First-principles data

Compound; System; Theory; Remark; Result
interstitial H in amorphous In-Ga-Zn oxide (In:Ga:Zn = 1:1:2); 162-atom sample no. 1, Fermi level at the conduction band minimum, against ½H2; DD-PBE0; "a learned potential made the glass; not checked against measurements"; lowest defect formation energy over all sites, charge state +1 -0.77 eV
defect complex of an oxygen vacancy and an added hydrogen atom near the a-HfO2/a-Al2O3 heterointerface; 0.9 Å from interface 1 on the amorphous Al2O3 side; DFT-r2SCAN; "one site in one model; a lower structure may be missing; not checked against measurements"; energy to release H to an interstitial site 4.6 Å into amorphous Al2O3, Fermi level at mid-gap of amorphous HfO2 0.98 eV